Calculated properties

Calculations on EuSn2P2 [R-3m] with r²SCAN+rVV10 yield a total solar absorptance of an opaque surface of 54 %, a visible light transmission (VLT) through a 10 nm film of 28 %, a hyperbolic bandwidth of 0.00 eV and an average interband dielectric loss factor ε″ over the 800–2500 nm band of 15.
With r2SCAN meta-GGA, we obtain for HoPdAs [Pnma] a total solar absorptance of an opaque surface of 55 %, a visible light transmission (VLT) through a 10 nm film of 24 %, a hyperbolic bandwidth of 0.00 eV and an average interband dielectric loss factor ε″ over the 800–2500 nm band of 10.
With r2SCAN meta-GGA, we obtain for Y3GaC [Pm-3m] a total solar absorptance of an opaque surface of 54 %, a visible light transmission (VLT) through a 10 nm film of 27 % and an average interband dielectric loss factor ε″ over the 800–2500 nm band of 17.
With r2SCAN meta-GGA, we obtain for NiTiS2 [Pnma] a total solar absorptance of an opaque surface of 52 %, a visible light transmission (VLT) through a 10 nm film of 31 %, a hyperbolic bandwidth of 0.00 eV and an average interband dielectric loss factor ε″ over the 800–2500 nm band of 29.
Calculations on antiperovskite Sr3PbO [Pm-3m] with r²SCAN+rVV10 yield a total solar absorptance of an opaque surface of 64 %, a visible light transmission (VLT) through a 10 nm film of 41 % and an average interband dielectric loss factor ε″ over the 800–2500 nm band of 8.3.
With r2SCAN meta-GGA, we obtain for SrAl2Ge2 [Pnma] a total solar absorptance of an opaque surface of 52 %, a visible light transmission (VLT) through a 10 nm film of 16 %, a hyperbolic bandwidth of 0.00 eV and an average interband dielectric loss factor ε″ over the 800–2500 nm band of 2.4.
Calculations on RuI2Cl [Amm2] with r²SCAN+rVV10 yield a total solar absorptance of an opaque surface of 71 %, a visible light transmission (VLT) through a 10 nm film of 53 %, a hyperbolic bandwidth of 0.00 eV and an average interband dielectric loss factor ε″ over the 800–2500 nm band of 2.6.
Calculations on FeHC5O4 [C2/m] with r2SCAN meta-GGA yield a total solar absorptance of an opaque surface of 86 %, a visible light transmission (VLT) through a 10 nm film of 90 %, a hyperbolic bandwidth of 0.14 eV and an average interband dielectric loss factor ε″ over the 800–2500 nm band of 2.5.
Calculations on MgCrON [P4/mmm] with r2SCAN meta-GGA yield a total solar absorptance of an opaque surface of 75 %, a visible light transmission (VLT) through a 10 nm film of 60 %, a hyperbolic bandwidth of 0.05 eV and an average interband dielectric loss factor ε″ over the 800–2500 nm band of 2.2.
With r2SCAN meta-GGA, we obtain for Sr5Si3 [I4/mcm] a total solar absorptance of an opaque surface of 60 %, a visible light transmission (VLT) through a 10 nm film of 27 %, a hyperbolic bandwidth of 0.00 eV and an average interband dielectric loss factor ε″ over the 800–2500 nm band of 6.8.
Calculations on SrEuTe2 [R-3m] with r²SCAN+rVV10 yield a total solar absorptance of an opaque surface of 79 %, a visible light transmission (VLT) through a 10 nm film of 83 %, a hyperbolic bandwidth of 0.00 eV and an average interband dielectric loss factor ε″ over the 800–2500 nm band of 1.9.
Calculations on MgMnB4 [Cmmm] with r2SCAN meta-GGA yield a total solar absorptance of an opaque surface of 53 %, a visible light transmission (VLT) through a 10 nm film of 22 %, a hyperbolic bandwidth of 0.00 eV and an average interband dielectric loss factor ε″ over the 800–2500 nm band of 14.
Calculations on NbCrMnAl [F-43m] with r2SCAN meta-GGA yield a total solar absorptance of an opaque surface of 45 %, a visible light transmission (VLT) through a 10 nm film of 15 % and an average interband dielectric loss factor ε″ over the 800–2500 nm band of 28.
With r²SCAN+rVV10, we obtain for Cs3AgPo [P63/m] a total solar absorptance of an opaque surface of 78 %, a visible light transmission (VLT) through a 10 nm film of 80 %, a hyperbolic bandwidth of 0.53 eV and an average interband dielectric loss factor ε″ over the 800–2500 nm band of 0.88.
With r²SCAN+rVV10, we obtain for SnTeSe3 [P63mc] a total solar absorptance of an opaque surface of 44 %, a visible light transmission (VLT) through a 10 nm film of 16 %, a hyperbolic bandwidth of 0.00 eV and an average interband dielectric loss factor ε″ over the 800–2500 nm band of 27.
With r²SCAN+rVV10, we obtain for La3BiPN [P2_1/m] a total solar absorptance of an opaque surface of 66 %, a visible light transmission (VLT) through a 10 nm film of 42 %, a hyperbolic bandwidth of 0.00 eV and an average interband dielectric loss factor ε″ over the 800–2500 nm band of 3.8.
Calculations on Ba3Ca2Sb4 [C2/m] with r²SCAN+rVV10 yield a total solar absorptance of an opaque surface of 67 %, a visible light transmission (VLT) through a 10 nm film of 37 %, a hyperbolic bandwidth of 0.00 eV and an average interband dielectric loss factor ε″ over the 800–2500 nm band of 1.0.
With r2SCAN meta-GGA, we obtain for TiS [P-6m2] a total solar absorptance of an opaque surface of 50 %, a visible light transmission (VLT) through a 10 nm film of 25 %, a hyperbolic bandwidth of 0.00 eV and an average interband dielectric loss factor ε″ over the 800–2500 nm band of 23.
Calculations on CuSbAs2 [I-42d] with r²SCAN+rVV10 yield a total solar absorptance of an opaque surface of 52 %, a visible light transmission (VLT) through a 10 nm film of 27 %, a hyperbolic bandwidth of 0.00 eV and an average interband dielectric loss factor ε″ over the 800–2500 nm band of 23.
With r2SCAN meta-GGA, we obtain for Mg2ZrPd [F-43m] a total solar absorptance of an opaque surface of 44 %, a visible light transmission (VLT) through a 10 nm film of 21 % and an average interband dielectric loss factor ε″ over the 800–2500 nm band of 34.
With r2SCAN meta-GGA, we obtain for Zr2SbAs [R3m] a total solar absorptance of an opaque surface of 47 %, a visible light transmission (VLT) through a 10 nm film of 24 %, a hyperbolic bandwidth of 0.00 eV and an average interband dielectric loss factor ε″ over the 800–2500 nm band of 38.
Calculations on LiTi2O4 [P2/m] with r²SCAN+U yield a total solar absorptance of an opaque surface of 84 %, a visible light transmission (VLT) through a 10 nm film of 94 %, a hyperbolic bandwidth of 0.00 eV and an average interband dielectric loss factor ε″ over the 800–2500 nm band of 4.8.
With r2SCAN meta-GGA, we obtain for AgPt2Te3 [P-3m1] a total solar absorptance of an opaque surface of 48 %, a visible light transmission (VLT) through a 10 nm film of 17 %, a hyperbolic bandwidth of 0.00 eV and an average interband dielectric loss factor ε″ over the 800–2500 nm band of 22.
With r2SCAN meta-GGA, we obtain for Ca2N [Fd-3m] a total solar absorptance of an opaque surface of 65 %, a visible light transmission (VLT) through a 10 nm film of 69 % and an average interband dielectric loss factor ε″ over the 800–2500 nm band of 13.